We ran r²SCAN+rVV10 on the band of the antisymmetric C-H stretch of CH3 bonded to C (4 modes per cell) at the reacting site before the step O-H* + (O)2Hf(NEtMe)2* → (O)3Hf(NEtMe)* + HNEtMe (earlier: Hf(NEtMe)4 binds at O-H and loses NEtMe as HNEtMe, then the grafted group loses NEtMe as HNEtMe to another O-H) on amorphous SiO₂ with a surface OH density of 4.1 nm⁻² (computational cell 1.5 nm² in area) (remark: such values missed their lab check in r2SCAN+rVV10; one small patch, and a learned potential made the glass) and found that its harmonic wavenumber (intensity-weighted mean) is 3100 cm-1, its anharmonic wavenumber (Morse estimate) is 2972 cm-1 and its harmonic wavenumber with D in place of H is 2294 cm-1.